First-principles data

Calculations on Tl2Po5 (space group C2/m) with r2SCAN+rVV10 yield a width of hyperbolic range of 0.63 eV and a mean interband ε2 from 800 to 2500 nm of 21.
With r2SCAN meta-GGA, we obtain for CaRhZn4 (space group Pmma) a width of hyperbolic range of 0.00 eV and a mean interband ε2 from 800 to 2500 nm of 55.
Calculations on La3RuTl (space group P63/m) with r2SCAN meta-GGA yield a width of hyperbolic range of 0.00 eV and a mean interband ε2 from 800 to 2500 nm of 48.
Calculations on Sr2IrSnN (space group P4/mmm) with r2SCAN meta-GGA yield a width of hyperbolic range of 0.00 eV and a mean interband ε2 from 800 to 2500 nm of 38.
With r2SCAN meta-GGA, we obtain for Zr4C3N (space group R-3m) a width of hyperbolic range of 0.00 eV and a mean interband ε2 from 800 to 2500 nm of 14.
With r2SCAN+rVV10, we obtain for Ba3Y3ScTe8 (space group R-3m) a width of hyperbolic range of 0.00 eV and a mean interband ε2 from 800 to 2500 nm of 1.5.
With r2SCAN meta-GGA, we obtain for Y2NiIrB2N2 (space group P-4m2) a width of hyperbolic range of 0.00 eV and a mean interband ε2 from 800 to 2500 nm of 14.
Calculations on Y2Cu5Zn5 (space group Pmmm) with r2SCAN meta-GGA yield a width of hyperbolic range of 0.00 eV and a mean interband ε2 from 800 to 2500 nm of 37.